Within rev-vdW-DF2, Al3Ga4N4P3 [#44] (+4.5% uniaxial deformation along [010]) is found to have a computed E_gap of 0.00 eV.
C9H9ClO3 [#4] (P = 1 GPa) was studied in rVV10, where its computed E_gap equals 2.78 eV.
Within HSE06, LaRuIrAsP [C2221] is found to have a computed E_gap of 0.00 eV.
Within HSE06, GaBPAs [#160] (biaxial ε∥ = -1.2%, (0001) plane) is found to have a computed E_gap of 1.24 eV.